Computed values

compound; case; theory; remark; interatomic potential at 0.25 Å [eV]; interatomic potential at 0.3 Å [eV]; interatomic potential at 0.35 Å [eV]; interatomic potential at 0.4 Å [eV]; interatomic potential at 0.7 Å [eV]; interatomic potential at 0.8 Å [eV]
free pair of neutral manganese and germanium atoms; lowest electronic state found, relative to the separated-atom limit; scalar-relativistic MP2; not checked against measurements; 8485.6; 5515.5; 3798.2; 2605.1; 417.4; 259.1